r2SCAN run on (110) HgRbF2Br surface in P2_1/m, 3.9 Å film finished: ionization energy = 7.2 eV
mBEEF run on Zr-Ag-Zn compound ZrAgZn2 in P4/mmm, Na substituting for Zr (NaZr), 1 in 8 (remark: doubtful: it includes the strain energy of another functional's geometry) finished: substitution energy = 1.5 eV
PBEsol run on Ca-Pt-Cu compound Ca2Pt3Cu in R-3m, neutral Cu-site vacancy (VCu), 24-atom cell finished: density of states within about 0.4 eV of the Fermi level = 0.509 states/eV per atom
MACE-MPA-0 (machine-learned potential) run on Ta-Ni compound Ta3Ni4 in I4/mmm finished: elastic constant C44 = 89.34 GPa, Poisson's ratio (Hill average) = 0.314, longitudinal speed of sound in a polycrystal = 4.508 km/s, transverse speed of sound in a polycrystal = 2.349 km/s, elastic Debye temperature = 324.5 K